crystal  space group  functional  remark  ratio of bulk modulus to shear modulus  P-wave velocity V_P [km/s]  transverse sound velocity [km/s]  mean sound velocity v_m [km/s]  Debye characteristic temperature [K]  minimum lattice thermal conductivity [W/mK]
monoclinic H6 I2 Mg1 N2  C2/m  r2SCAN+rVV10  -  1.87  3.00  1.68  1.87  225  0.58
orthorhombic Cu2 Ge4 Pd2 Sr3  Immm  r²SCAN  metallic, and in good metals electrons carry most of the heat  2.08  4.30  2.33  2.60  278  0.64
orthorhombic La1 Ni4 Rh1  Cmmm  r²SCAN  metallic, and in good metals electrons carry most of the heat  2.41  5.14  2.66  2.98  362  0.97
orthorhombic Al1 Cu1 Ti1  Imma  r²SCAN  metallic, and in good metals electrons carry most of the heat  1.45  6.96  4.17  4.62  564  1.4
rhombohedral Ba4 Se6 Zr1  R-3c  r2SCAN+rVV10  -  1.68  3.81  2.19  2.44  229  0.46
tetragonal Ge2 In1 Nb1 O8  I-4m2  r²SCAN  -  2.58  7.48  3.78  4.24  561  1.7
SrSc2S4  Pnma  r²SCAN  -  1.75  6.30  3.59  3.99  426  0.96
orthorhombic Cd1 Na1 P1  Pnma  r²SCAN  -  1.88  4.43  2.47  2.75  297  0.69
orthorhombic Fe3 Ir2 Ni1  Cmmm  r²SCAN  metallic, and in good metals electrons carry most of the heat  2.09  5.28  2.85  3.18  407  1.1
orthorhombic Ca1 Cu1 Rh1 Sr1  Amm2  r²SCAN  metallic, and in good metals electrons carry most of the heat  1.93  3.69  2.04  2.28  233  0.51
Ba2Sr2Sb2S  I4/mmm  r2SCAN+rVV10  -  1.67  3.80  2.20  2.44  215  0.40
Mg4MnPd5  P4/mmm  r²SCAN  metallic, and in good metals electrons carry most of the heat  2.18  4.92  2.63  2.93  350  0.91
Ca3AgIn12  P4/mmm  r²SCAN  metallic, and in good metals electrons carry most of the heat  2.39  3.19  1.65  1.85  188  0.42
BiTaO4  Pnna  r²SCAN  -  2.15  4.33  2.32  2.59  321  0.86
Ba2CrPaS6  P21/c  r²SCAN  -  2.29  4.74  2.49  2.78  285  0.64
Ta6PtSb  Pm-3  r²SCAN  metallic, and in good metals electrons carry most of the heat  2.82  4.41  2.16  2.43  277  0.71
orthorhombic Br5 Cs4 Rb1  Immm  r2SCAN+rVV10  -  2.40  2.43  1.26  1.41  117  0.22
tetragonal Er1 Pt2 Si2  P4/nmm  r²SCAN  metallic, and in good metals electrons carry most of the heat  6.47  4.13  1.48  1.68  195  0.60
hexagonal Co5 Si3 Zr1  P63/m  r²SCAN  metallic, and in good metals electrons carry most of the heat  2.01  6.98  3.82  4.26  553  1.5
ThFe2SiC  Cmcm  r²SCAN  metallic, and in good metals electrons carry most of the heat  1.61  5.55  3.24  3.59  435  1.1
monoclinic As1 P3 S2 Sc6  C2/m  r²SCAN  metallic, and in good metals electrons carry most of the heat  1.42  7.27  4.38  4.84  543  1.3
chalcopyrite BeSnP2  -  r²SCAN  -  1.43  6.20  3.73  4.13  454  1.0
PrIrGe  Pnma  r²SCAN  metallic, and in good metals electrons carry most of the heat  2.35  4.08  2.13  2.38  260  0.63
orthorhombic La3 Pd2 Zn9  Immm  r²SCAN  metallic, and in good metals electrons carry most of the heat  2.43  4.02  2.07  2.32  259  0.64